## CsGeBrI2 [P4/mmm]
DFT-PBEsol results
computed smallest direct gap: 0.240 eV